First-principles data

Task: estimate the GGA-PBEsol result for a (110) surface slab of Co2Pd (approximately 7 Å thick, {100} in cubic notation, with copper replacing the outermost palladium).
Answer: mean distance to the closest neighbouring atom 2.369 Å, vertical height h between the lowest and highest atoms 5.439 Å and separation between a replacement atom and the closest atom in the rest of the thin film 2.528 Å